{"formula": "VZrKO5", "sg": "#15", "xc": "r²SCAN", "magnitude of e²qQ/h at the Zr site [MHz]": 96.0, "highest Zr NQR frequency [MHz]": 28.2, "main component Vzz of the EFG tensor at V [×10²¹ V/m²]": -1.45, "V-site field-gradient asymmetry parameter": 0.11, "magnitude of e²qQ/h at the V site [MHz]": 1.82, "highest V NQR frequency [MHz]": 0.390}
{"formula": "Fr2YCuBr6", "sg": "Fm-3m", "xc": "r2SCAN+rVV10 shifted to the HSE06 gap", "refractive index n (λ → ∞)": 1.88, "clamped-ion dielectric permittivity ε(∞)": 3.55, "589 nm refractive index": 1.93, "Abbe number": 29, "direct absorption edge (α = 1 μm⁻¹) [eV]": 4.37, "computed E_onset − Eg [eV]": 0.28}
{"formula": "RhTlRb2F6", "sg": "#225", "xc": "r²SCAN", "convex hull distance ΔE_hull [meV atom⁻¹]": 11, "cohesive energy [eV per atom]": 3.80, "crystallographic density Dx [g/cc]": 5.23, "formation energy per atom including spin-orbit coupling [eV per atom]": -2.356}
{"formula": "Na2Cu7O2(SeO3)4Cl4", "sg": "P-1", "xc": "r2SCAN+U", "minimum selenium–oxygen bond distance d_min [angstrom]": 1.68, "minimum copper–oxygen bond distance d_min [angstrom]": 1.91, "minimum sodium–oxygen bond distance d_min [angstrom]": 2.27, "minimum copper–chlorine bond distance d_min [angstrom]": 2.29}
{"formula": "La2AgAu4Si3", "sg": "P-4m2", "xc": "r²SCAN", "mean imaginary part of the interband dielectric function from 800 to 2500 nm": 31}
{"formula": "Pd6AuZn2", "sg": "P42/mnm", "xc": "r²SCAN", "R(450 nm) [%]": 56, "R(550 nm) [%]": 59, "R(633 nm) [%]": 62, "R(650 nm) [%]": 63}
{"formula": "Ag2CdTiS4", "sg": "I-42m", "xc": "r²SCAN", "average Ag Bader charge [e]": 0.46, "average Cd Bader charge [e]": 0.98, "average Ti Bader charge [e]": 1.81, "average S Bader charge [e]": -0.93}
{"formula": "SnNiLa2N", "sg": "#11", "xc": "r²SCAN", "electronic density of states at the Fermi level N(EF) [per eV per atom]": 0.34}